Computed values

crystal  symmetry  case  measured  theory  remark  result
SiSn  Pmma  +3.6% biaxial strain in the (001) plane, other dimensions held  -  SCAN0  -  calculated smallest direct gap 0.255 eV
Lu2Si2O7  C2/m  -  Lu2Si2O7 (C2/m): refractive index 1.74 (Ce-doped)  DFT-PBEsol  -  lowest zone-centre optic mode frequency (negative when imaginary) 89.23 1/cm; ⟨ε_∞⟩ 3.327; n_∞ (orientational average) 1.824
o-MAX AlMo2TiC2  -  -  -  DFT-HSE06  doubtful: it includes the strain energy of another functional's geometry  formation energy per atom -0.54 eV atom⁻¹
cristobalite-type GeO2  P4_12_12  +3% biaxial strain parallel to (110), zero out-of-plane strain  unstrained GeO2 (rutile, P42/mnm): highest zone-centre phonon 870 cm⁻¹ (single crystal, B2g, Raman)  DFT-PBEsol  without LO-TO splitting  top zone-centre optical mode 918 1/cm
InSe  C2/m  +0.75% biaxial strain in the (100) plane  unstrained InSe (γ (3R), R3m): highest zone-centre phonon 225 cm⁻¹ (single crystal, A1 nonpolar mode, Raman scattering)  PET-MAD-S 1.6+D3(BJ) (machine-learned potential)  doubtful: it relaxed to a cell whose proportions differ from the given one's by over 8%; without LO-TO splitting  top zone-centre optical mode 228 1/cm
tetragonal Mo2ZrHfGe2  I4mm  -  -  PBEsol+DMFT  -  largest screened d-shell local moment in the paramagnetic phase 0.125 μ_B; largest instantaneous d-shell magnetic moment 1.717 μ_B; quasiparticle mass renormalisation 1.067
rhombohedral SnAl2SrO6  R3  -  -  HSE06+BSE  -  RI at 589 nm (incl. excitons) 1.979
tetragonal Ir2Nb  I4/mmm  -  -  r²SCAN+SOC  -  volume per atom 15.8 Å³/atom
rhombohedral Be2Cd3S4Te  R3m  -  -  PET-OMat-S+D3(BJ) (machine-learned potential)  -  VRH shear modulus G 17.11 GPa; polycrystalline Young's modulus (Hill) 47.01 GPa; elastic stiffness constant C11 84.00 GPa; elastic stiffness constant C12 44.15 GPa; elastic stiffness constant C13 45.53 GPa; elastic stiffness constant C33 130.3 GPa
Ga4AlN4P  R3m  -  -  DFT-r2SCAN  -  a 3.280 Å; unit-cell parameter c 41.09 Å; ρ 5.112 g/cm³; average nearest-neighbor distance 1.984 Å
Au6As2O6SeS  R3  -  -  DFT-HSE06  -  formation energy per atom -0.29 eV atom⁻¹
orthorhombic Al3In2MgY3La3  Imm2  -  -  r²SCAN+SOC  -  formation energy per atom -0.45 eV atom⁻¹
orthorhombic RuSe2  Pnnm  -  RuSe2 (Pa-3): optical gap 1.0 eV (298 K)  WC  -  calculated E_g 0.61 eV
tetragonal PtTl2Br4Cl2  I4/mmm  -  -  WC  -  frequency of the highest optical mode at Γ in the computed cell 335.1 1/cm
trigonal La2Rb2SSe3  P3m1  -  -  SevenNet-0+D3(BJ) (machine-learned potential)  -  VRH shear modulus G 17.47 GPa; polycrystalline Young's modulus (Hill) 45.16 GPa; elastic stiffness constant C11 59.39 GPa; elastic stiffness constant C12 26.09 GPa; elastic stiffness constant C13 24.84 GPa; elastic stiffness constant C33 56.42 GPa
orthorhombic NbPSe  Immm  -  -  optB86b-vdW  -  density of states N(E) averaged over approximately E_F ± 0.2 eV 0.519 states/eV per atom
monoclinic InTlCs2Br4  P2/m  -  -  DFT-PBEsol  -  volume per atom 40.3 Å³/atom
hexagonal SnCdSr  P6_3mc  -  -  WC  -  volume per atom 27.8 Å³/atom
monoclinic Pt2TiSe5Te  Cm  in the unit cell of ZrPt2Se5Te  -  rVV10  without LO-TO splitting  top zone-centre optical mode 276 1/cm
orthorhombic ZnNiRuY2  Imm2  +1% (001) biaxial strain  -  DFT-PBEsol  without LO-TO splitting  top zone-centre optical mode 207 1/cm
rhombohedral Ag3Ni2  R-3m  -  -  DFT-PBEsol  -  lowest zone-centre optic mode frequency (negative when imaginary) 55.00 1/cm
Ni3In  Pm-3m  +2.4% uniaxial strain along [001], other dimensions held  -  DFT-HSE06  -  density of states N(E) averaged over approximately E_F ± 0.2 eV 0.337 states/eV per atom; spin polarisation of the electronic states near the Fermi level -8.77 %; maximum local spin moment 0.600 μ_B; strain energy 4.446 meV per atom; uniaxial stress (+ tensile, − compressive) 4.279 GPa
trigonal Al2Ca2Se5  P-3m1  -  -  HSE12s  -  calculated E_g 1.76 eV
Ag2Au2SnPbO4  C2  +0.5% biaxial strain in the (001) plane  -  DFT-PBEsol  -  strain energy 0.177 meV per atom; average of the two in-plane principal stresses (tension taken as positive) 0.338 GPa